DFT results

Y,Ge-codoped polar orthorhombic (Pca2_1) Hf$_{0.5}$Zr$_{0.5}$O$_2$ with Y on 12.5% and Ge on 6.25% of the cation sites and compensating vacancies on 3.12% of the O sites, zero stress, single Hf$_{13}$Zr$_{13}$Y$_4$Ge$_2$O$_{62}$ SQS, single domain, axis 1 ∥ long axis, axis 3 ∥ P (fluorite reference) by PBEsol (remark: not checked against measurements) => C44 56 GPa, C55 61 GPa, C66 90 GPa
SiMe2Cl2 adsorbed on bare α-Al2O3(0001), adsorbed as the whole molecule, 0.73 per square nanometre by ωB97M-V//r2SCAN+rVV10 (remark: not checked against measurements; at best metastable, as a reacted form is lower in r2SCAN+rVV10) => adsorption energy (negative if bound) -1.10 eV
CH3CH2CH2 adsorbed on Al-terminated γ-TiAl(110) by r2SCAN+rVV10//rev-vdW-DF2 (remark: the same calculation in rev-vdW-DF2 missed its lab check; the slab's lower magnetic state isn't used) => ΔE$_f$ [CH$_4$(g)/H$_2$(g) reference] 2.09 eV
the reaction CH3OH* → CH3O* + H* on Ru(0001) precovered with 1.9 (EtCp) per nm², 1.59 nm² cell by harmonic transition-state theory on rev-vdW-DF2 (remark: this method missed its lab check on clean surfaces' barriers) => log10 of the rate constant of the forward reaction in s⁻¹ at 200 °C 7.5, log10 of the rate constant of the forward reaction in s⁻¹ at 300 °C 8.3, log10 of the rate constant of the forward reaction in s⁻¹ at 400 °C 8.8, base-10 logarithm of the per-site reverse rate constant in s⁻¹ at 300 °C and unit coverages 2.5
gas-phase reaction AlMe2(O2CH) → AlMe2 + O2CH by r2SCAN-D4//PBE0-D3(BJ) (remark: not checked against measurements) => ΔH$_{diss}$(298 K) of the bond 539.4 kJ mol⁻¹
the C54 TiSi2(001) / 3.4 F atoms per nm² / C54 TiSi2(001) junction, listed from the bottom up, close-packed rows parallel, with a the shortest axis and c the longest by PBEsol (remark: the same calculation in r2SCAN missed its lab check; an idealized interface; the parted faces rebuild) => work of separation at the weakest cut 2.39 J/m²
dissociation of adsorbed CH$_2$CH into adsorbed CH$_2$C and H on Rh(211) by optB88-vdW//rev-vdW-DF2 (remark: not checked against measurements) => surface reaction energy ΔE, each adsorbate in its own cell -0.27 eV
diamond cubic Si (Fd$\bar{3}$m), defect pair of a F interstitial defect and a substitutional C atom ($\mathrm{F_{i}}$–$\mathrm{C_{Si}}$), charge 0, spin 1/2, about Cs symmetry, nucleus: Si with 4 Si at 2.35 to 2.39 Å, 5.14 Å from the atom with the most spin by r2SCAN on HSE06 geometries (remark: this charge is never the stable one; probably depends on the cell's size) => integrated spin magnetization in the atom's Voronoi volume 0.021 electrons
one Cu atom on free-standing pristine graphene, at 2% biaxial tension by RPBE on r2SCAN+rVV10 geometries (remark: not checked against measurements) => through-sheet diffusion barrier from where the atom lands 8.27 eV
dissociative electron capture by gaseous ReO$_3$H to give ReO$_2$H + O⁻ by CCSD(T)//ωB97X-D3(BJ) (remark: not checked against measurements; some of this molecule's thresholds have a large triples correction; a ground state's spin is unsure) => thermodynamic energy threshold E$_{thr}$ at 0 K 5.33 eV
aqueous GeCl$_2$(OH)-OGeH$_3$ + HF + H$_3$O⁺ reaction (Ge–O cleavage, GeO$_2$ cluster model), 3 additional explicit water molecules, 1 M preassociated etchant, associative pathway by r2SCAN-D4/SMD//B3LYP-D4 (remark: this method missed its lab check) => largest free energy barrier at 25 °C measured from the reactants or any preceding minimum 39.9 kJ mol⁻¹, log10(k$_{Eyring}$/s⁻¹) per bond at 25 °C with 1 mol/L pre-associated etchant 5.8
F-doped silicon oxide (SiOF) with 7 at.% F (amorphous Si$_{36}$F$_8$O$_{68}$ model), one He atom, single-cell bottleneck in a ring containing 12 silicon and 12 oxygen atoms, center-to-nearest-atom distance 2.53 Å in the pristine glass, closest approach 2.60 Å between He and O, evaluated at the transition state by r2SCAN+rVV10 (remark: the glass is a bond-switching model) => Bader charge on He -0.01 e, max. atomic displ. (host atoms) 0.15 Å, distortion energy of the glass matrix 0.01 eV